First-principles data

1. K4ZnAs2 (R-3m, #166), (11-20) slab, 14.2 Å thick: PET-OMAD-S+D3(BJ) (machine-learned potential) surface energy 0.46 J/m²
2. ilmenite-type MnNiO3 (R-3, #148), (0001) slab, 13.7 Å thick: PET-OMat-S (machine-learned potential) (remark: not the ground state) surface energy 0.90 J/m²
3. BaAl4 (I4/mmm), (100) surface, 6.8 Å film: GGA-PBEsol surface energy 0.93 J/m²
4. alpha-CsCl (Pm-3m), (110) surface, 17.3 Å film: GGA-PBEsol surface energy 0.17 J/m²
5. delafossite copper indium oxide, (11-20) slab, 5.0 Å thick: r²SCAN surface energy 1.12 J/m²
6. Ni2Cu3 (C2/m, #12), (100) slab, 7.2 Å thick: EAM (force field) surface energy 2.81 J/m²
7. ScInAl2N4 (R-3m, #166), (11-20) slab, 4.6 Å thick: LAK (remark: doubtful: it includes the strain energy of another functional's geometry) surface energy 2.55 J/m²
8. La3PTe2 (I4/mmm), (110) surface, 9.5 Å film: MACE-MPA-0 (machine-learned potential) surface energy 0.44 J/m²
9. PdNi2 (Immm, #71), (010) slab, 7.0 Å thick: MEAM (force field) surface energy 1.82 J/m²
10. In3AsSb2 (I-4m2, #119), (100) slab, 6.8 Å thick: PET-OMat-S (machine-learned potential) surface energy 0.39 J/m²
11. delta-Ni2Al3 (P-3m1), (0001) surface, 14.8 Å film: DFT-LDA surface energy 1.91 J/m²
12. ScAu2 (I4/mmm, #139), (100) slab, 5.3 Å thick: GGA-PBE (remark: doubtful: it includes the strain energy of another functional's geometry) surface energy 1.79 J/m²
13. CaSiGe (R3m), (11-20) surface, 5.8 Å film: DFT-LDA (remark: doubtful: it includes the strain energy of another functional's geometry) surface energy 1.03 J/m²
14. monoclinic cobalt monogermanide, (100) slab, 11.6 Å thick: optB86b-vdW (remark: doubtful: it includes the strain energy of another functional's geometry) surface energy 1.96 J/m²
15. arsenopyrite iron arsenide sulfide, (001) slab, 10.7 Å thick: PET-OMat-S (machine-learned potential) surface energy 0.99 J/m²
16. LaZn2 (Imma, #74), (110) slab, 3.9 Å thick: MACE-MPA-0 (machine-learned potential) surface energy 0.98 J/m²